First-principles data

GGA-PBEsol run on AsB4P2Sb in P-4m2 finished: hole mass (harmonic mean over directions) = 0.249 m_e, shear modulus (Hill average) = 126.0 GPa, Young's modulus (Hill average) = 292.2 GPa, elastic constant C11 = 329.4 GPa, elastic constant C12 = 25.00 GPa
r²SCAN run on La2O6PbSn in R-3 finished: hole mass (harmonic mean over directions) = 1.700 m_e, shear modulus (Hill average) = 42.52 GPa, Young's modulus (Hill average) = 111.5 GPa, elastic constant C11 = 205.9 GPa, elastic constant C12 = 107.3 GPa
r²SCAN run on Br3ClH2Sc2 in P3m1 finished: hole mass (harmonic mean over directions) = 1.527 m_e
AM05 run on Li3Lu2ScTe6 in P-31m finished: hole mass (harmonic mean over directions) = 0.270 m_e, energy of mixing from LiLuTe2 and LiScTe2 in the P-3m1 structure = 2.230 meV/atom